{"compound": "Sc2La", "space_group": "Fd-3m", "method": "GGA-PBE", "remark": "without LO-TO splitting", "maximum zone-center phonon frequency (no LO-TO splitting) [cm-1]": 153}
{"compound": "zinc blende manganese mononitride", "system": "(110) in-plane biaxial strain of +2%", "method": "GGA-PBEsol", "remark": "without LO-TO splitting", "maximum zone-center phonon frequency (no LO-TO splitting) [cm-1]": 560}
{"compound": "MgZnSnO4", "space_group": "Imma", "system": "at a pressure of 6 GPa", "method": "GGA-PBEsol", "maximum distance from Zn to its first-shell neighbors [angstrom]": 2.142, "ΔV/V0 [%]": -3.696}
{"compound": "KLaZrNbO6", "space_group": "F-43m", "system": "at 2.5 GPa", "method": "SevenNet-0 (machine-learned potential)", "mean atomic volume [Å³ per atom]": 13.9}